DFT results

[SCAN+rVV10] K₂CuBr₃ in Pnma, I on the Br site (IBr) (site 1 of 3), sublattice concentration 1/24: theoretical widest band gap in the vicinity of the Fermi level = 2.272 eV, theoretical energy separation between the highest filled and lowest empty states = 2.272 eV
[PBEsol+DMFT] nickel (Ni) in Fm-3m, substitutional Ta atom (TaNi), sublattice concentration 1/27: largest long-lived d-shell local moment in the paramagnetic state = 0.300 μ_B, largest instantaneous d-shell magnetic moment = 1.040 μ_B
[r2SCAN] Fe3B in Pnma, (010) surface, 16.3 Å film: net magnetic moment μ = 1.85 μB per atom
[r2SCAN+D3(BJ)] HfSn₂S₆ in C2/m: length of lattice vector a = 13.39 angstrom, unit cell dimension b = 3.641 angstrom, c-axis length = 8.758 angstrom, mass per unit volume = 4.904 g cm⁻³, average nearest-neighbor distance ⟨dNN⟩ = 2.550 angstrom, β angle of the conventional unit cell = 105.3 °
[r2SCAN] MnPt3Cu in Cmcm, (110) surface, 7.6 Å film (remark: not the ground state): net magnetic moment μ = 0.96 μB per atom
[HSE06] SrScSb in P4/nmm: electronic density of states near the Fermi level (within about 0.4 eV) = 0.533 states/eV per atom
[HISS] CaAg in Pm-3m: theoretical Eg = 0.00 eV
[HSE06] Zn₅SSe₃Te in R3m, Cl on the S site (ClS), sublattice concentration 1/4: theoretical widest band gap in the vicinity of the Fermi level = 1.216 eV, theoretical energy separation between the highest filled and lowest empty states = 0.000 eV
[SevenNet-0 (machine-learned potential)] MnCo₅ in P4/mmm: bulk modulus B = 128 GPa
[LDA] silver(II,III) oxide (Ag₃O₄) in P2₁/c, (010) face, d_slab = 13.8 Å: E_vac − EF = 6.48 eV
[r2SCAN] YCoBN in P4/nmm, neutral Y interstitial, 32-atom cell, from the pure elements: ΔEf = 9.02 eV
[r2SCAN] CoIn₈ in P31m, neutral In vacancy (VIn) (next to 2 Co and 8 In), simulation box of 27 atoms: electronic density of states near the Fermi level (within about 0.4 eV) = 0.537 states/eV per atom
[TPSS] B₂NP in P-4m2, (100) face, d_slab = 13.0 Å (remark: doubtful: it includes the strain energy of another functional's geometry): surface energy per unit area = 1.04 J/m^2
[HSE06] manganese(II) fluorosulfate (MnS₂O₆F₂) in P-3, neutral F vacancy (VF), simulation box of 33 atoms: theoretical widest band gap in the vicinity of the Fermi level = 4.203 eV, theoretical energy separation between the highest filled and lowest empty states = 2.092 eV, net spin magnetization integrated over the cell = 14 μ_B, maximum local spin moment = 4.566 μ_B
[r2SCAN+rVV10] BeTlSbCl6 in P3, sheet, 2 layers: cleavage energy = 0.54 J/m^2
[AM05] ScPd₅Zn₄ in P4/mmm, (110) face, d_slab = 4.5 Å: electronic density of states near the Fermi level (within about 0.2 eV) = 0.471 states/eV per atom